DFT results

Zr$_2$CuAl$_5$ [Pbam]; DFT (r2SCAN); bulk modulus B: 116 GPa
NaCa$_2$OsO$_6$ [P2$_1$/c]; DFT (r2SCAN); bulk modulus B: 93 GPa
PuIn$_5$ [Cmmm]; DFT (r2SCAN); bulk modulus B: 51 GPa
Sb$_2$O(SO$_4$)(TeO$_3$) [P$\bar{1}$]; DFT (r2SCAN); bulk modulus B: 39 GPa
pyrite-type platinum dibismuthide [Pa$\bar{3}$]; DFT (r2SCAN); bulk modulus B: 93 GPa
AlSiSe [R$\bar{3}$m]; r²SCAN+D4; bulk modulus B: 37 GPa
Ba$_2$VN$_3$ [Cmce]; r²SCAN+rVV10; bulk modulus B: 84 GPa
Zn$_2$ZrO$_4$ [C2/m]; DFT (r2SCAN); bulk modulus B: 107 GPa
BaZnPF [P4/nmm]; DFT (r2SCAN); bulk modulus B: 60 GPa
Cd$_2$ZnTe$_2$Se [P3m1]; r²SCAN+rVV10; bulk modulus B: 49 GPa
Li3BiS3 [R-3]; DFT (r2SCAN); bulk modulus B: 41 GPa
BiSc$_6$Se$_5$ [C2/m]; DFT (r2SCAN); bulk modulus B: 82 GPa
V$_4$O$_9$ [Pnma]; r²SCAN+U; bulk modulus B: 117 GPa
LiNi$_4$O$_5$ [I4/m]; r²SCAN+U; bulk modulus B: 186 GPa
monoclinic scandium oxide; DFT (r2SCAN); bulk modulus B: 190 GPa [lab value: Sc2O3 (Ia-3): bulk modulus 154 GPa]
lithium nickel silicate [Pmn2$_1$]; r²SCAN+U; bulk modulus B: 100 GPa